Task: estimate the LAK on r2SCAN geometries result for a Zn atom (bonded to 4 O at 1.92 to 2.01 Å) in amorphous gallium zinc oxide with an atomic Ga:Zn ratio of 1:2 (defect-free quenched configuration #7) (remark: such values missed their lab check; a learned potential made the glass; the sign means little, as η is near 1).
Answer: quadrupole coupling C_Q of ⁶⁷Zn 15.2 MHz

Q: What does r²SCAN give for a Zn atom (bonded to 4 O; 3.98 Å from the defect) at an O vacancy (charge +2; the missing O was bonded to 4 Zn; nearest metals Zn at 1.8 Å, Zn at 2.1 Å, Zn at 2.4 Å, Zn at 2.5 Å and Ga at 3.0 Å) in amorphous Ga-Zn oxide (Ga:Zn = 1:1) (remark: such values missed their lab check; a learned potential made the glass)?
A: The quadrupole coupling C_Q of ⁶⁷Zn is 20.8 MHz and the field-gradient asymmetry η is 0.08.

Q: What does r²SCAN give for a Zn atom (bonded to 4 O; 2.58 Å from the defect) at an O vacancy (charge +2; the missing O was bonded to 2 In and 2 Zn; nearest metals Zn at 1.8 Å, In at 2.6 Å, Zn at 2.6 Å, In at 2.7 Å and In at 3.4 Å) in amorphous oxide with a metal composition of In:Ga:Zn = 2:1:3 (remark: such values missed their lab check; a learned potential made the glass; includes a lasting rearrangement of the glass)?
A: The quadrupole coupling C_Q of ⁶⁷Zn is 18.5 MHz and the field-gradient asymmetry η is 0.67.

Q: What does HSE06 on r2SCAN geometries give for a Zn atom (bonded to 4 O; 3.98 Å from the defect) at an O vacancy holding one H (charge -1; as H on metal; the missing O was bonded to 2 In, 1 Ga and 1 Zn; nearest metals Zn at 2.0 Å, Ga at 2.1 Å, In at 2.3 Å, In at 2.5 Å and In at 3.2 Å) in amorphous oxide with a metal composition of In:Ga:Zn = 3:1:1 (remark: such values missed their lab check; a learned potential made the glass; it may ionize in a larger cell; metals trap two of the electrons, and in HSE06 such forms are almost never as stable as charge +1)?
A: The quadrupole coupling C_Q of ⁶⁷Zn is 8.5 MHz.

Q: What does r2SCAN with semicore states give for a Zn atom (bonded to 4 O at 1.90 to 2.02 Å) in amorphous gallium zinc oxide with an atomic Ga:Zn ratio of 2:1 (defect-free quenched configuration #4) (remark: such values missed their lab check; a learned potential made the glass)?
A: The quadrupole coupling C_Q of ⁶⁷Zn is 11.6 MHz.

Task: estimate the r²SCAN result for a Zn atom (neighbours O at 1.95, 1.98 and 2.02 Å; H at 1.62 Å; nearest metal Zn at 2.78 Å; 1.62 Å from the defect) at an O vacancy holding one H (charge -1; as H on metal; the missing O was bonded to 1 In and 2 Zn; nearest metals Zn at 1.7 Å, Zn at 1.9 Å, In at 2.1 Å, Zn at 3.3 Å and Zn at 3.5 Å) in amorphous In-Zn oxide (In:Zn = 1:1) (remark: such values missed their lab check; a learned potential made the glass; it may ionize in a larger cell; metals trap two of the electrons, and in HSE06 such forms are almost never as stable as charge +1; the sign means little, as η is near 1).
Answer: quadrupole coupling C_Q of ⁶⁷Zn -15.1 MHz and field-gradient asymmetry η 0.96

Q: What does LAK on r2SCAN geometries give for a Zn atom (bonded to 4 O at 1.89 to 2.05 Å) in amorphous indium zinc oxide with an atomic In:Zn ratio of 1:3 (defect-free quenched configuration #7) (remark: such values missed their lab check; a learned potential made the glass)?
A: The quadrupole coupling C_Q of ⁶⁷Zn is -23.2 MHz.

Task: estimate the LAK on r2SCAN geometries result for a Zn atom (bonded to 4 O at 1.91 to 2.01 Å) in amorphous oxide with a metal composition of In:Ga:Zn = 1:1:2 (defect-free quenched configuration #8) (remark: such values missed their lab check; a learned potential made the glass).
Answer: quadrupole coupling C_Q of ⁶⁷Zn 44.0 MHz

Task: estimate the LAK on r2SCAN geometries result for a Zn atom (bonded to 4 O; 3.61 Å from the defect) (the lower in coupling of 2 such) at an O vacancy holding one H (charge -1; as H on metal; the missing O was bonded to 4 Zn; nearest metals Zn at 1.9 Å, Zn at 2.0 Å, Zn at 2.1 Å, Zn at 2.2 Å and Zn at 3.4 Å) in amorphous gallium zinc oxide with an atomic Ga:Zn ratio of 1:5 (remark: such values missed their lab check; a learned potential made the glass; it may ionize in a larger cell; metals trap two of the electrons, and in HSE06 such forms are almost never as stable as charge +1).
Answer: quadrupole coupling C_Q of ⁶⁷Zn 18.5 MHz

Task: estimate the r²SCAN result for a Zn atom (bonded to 4 O; 2.79 Å from the defect) at interstitial H (charge +1; as a hydroxyl; nearest metals Zn at 2.4 Å, Zn at 2.5 Å, Zn at 2.6 Å, Zn at 2.7 Å and In at 2.7 Å) in amorphous indium zinc oxide with an atomic In:Zn ratio of 1:2 (remark: such values missed their lab check; a learned potential made the glass).
Answer: quadrupole coupling C_Q of ⁶⁷Zn -11.7 MHz and field-gradient asymmetry η 0.65

Task: estimate the LAK on r2SCAN geometries result for a Zn atom (bonded to 4 O and 1 H; to 5 O without the defect; 2.11 Å from the defect) at an O vacancy holding one H (charge -1; as H on metal; the missing O was bonded to 2 In, 1 Ga and 1 Zn; nearest metals Ga at 1.9 Å, Zn at 2.1 Å, In at 2.2 Å, In at 2.4 Å and In at 3.6 Å) in amorphous oxide with a metal composition of In:Ga:Zn = 3:2:1 (remark: such values missed their lab check; a learned potential made the glass; it may ionize in a larger cell; metals trap two of the electrons, and in HSE06 such forms are almost never as stable as charge +1).
Answer: quadrupole coupling C_Q of ⁶⁷Zn 19.1 MHz

Q: What does LAK on r2SCAN geometries give for a Zn atom (bonded to 5 O at 1.96 to 2.20 Å) in amorphous oxide with a metal composition of In:Ga:Zn = 2:1:2 (defect-free quenched configuration #7) (remark: such values missed their lab check; a learned potential made the glass)?
A: The quadrupole coupling C_Q of ⁶⁷Zn is 11.0 MHz.